First-principles data

RaAcAgTe3 in Cmcm by r2SCAN+rVV10 → calculated minimum direct band gap with spin-orbit coupling 1.67 eV
C16H22O10Pb2 in P-1, no. 2 by r2SCAN+rVV10 → calculated minimum direct band gap with spin-orbit coupling 3.36 eV
S3 Sr1 Te1 in Pna21, no. 33 by r2SCAN+rVV10 → calculated minimum direct band gap with spin-orbit coupling 1.49 eV
F6 Hg3 S2 Zr1 in P-3m1, no. 164 by r2SCAN meta-GGA → calculated minimum direct band gap with spin-orbit coupling 4.22 eV
Ca1 O12 S3 Sn1 in R3c, no. 161 by r2SCAN meta-GGA → calculated minimum direct band gap with spin-orbit coupling 3.53 eV
Ac3TaO7 in Cmcm by r2SCAN meta-GGA → calculated minimum direct band gap with spin-orbit coupling 3.94 eV
NaInSnS4 in I-4 by r2SCAN+rVV10 → calculated minimum direct band gap with spin-orbit coupling 2.57 eV
CsRbSiTeS2 in C2/m by r2SCAN+rVV10 → calculated minimum direct band gap with spin-orbit coupling 2.45 eV
Bi2HfS5 in Cmcm by r2SCAN+rVV10 → calculated minimum direct band gap with spin-orbit coupling 1.29 eV
Cl9 Cs3 Mg1 Sn2 in P-3m1, no. 164 by r2SCAN+rVV10 → calculated minimum direct band gap with spin-orbit coupling 2.61 eV
C26H22Bi2Br6S4 in P-1, no. 2 by r2SCAN+rVV10 → calculated minimum direct band gap with spin-orbit coupling 1.65 eV
Au1 In1 Zr1 in F-43m, no. 216 by r2SCAN meta-GGA → calculated minimum direct band gap with spin-orbit coupling 0.72 eV
Br6 Ga2 Ra1 in R3, no. 146 by r2SCAN+rVV10 → calculated minimum direct band gap with spin-orbit coupling 3.56 eV
ordered Mg0.75Hg0.25Br2 in R-3m, no. 166 by r2SCAN+rVV10 → calculated minimum direct band gap with spin-orbit coupling 2.12 eV
Tl2S in P31m by r2SCAN+rVV10 → calculated minimum direct band gap with spin-orbit coupling 1.22 eV [expt.: Tl2S (R-3): band gap = 1.2 eV]
La1 Pb2 S4 Tl1 in P2/m, no. 10 by r2SCAN+rVV10 → calculated minimum direct band gap with spin-orbit coupling 0.56 eV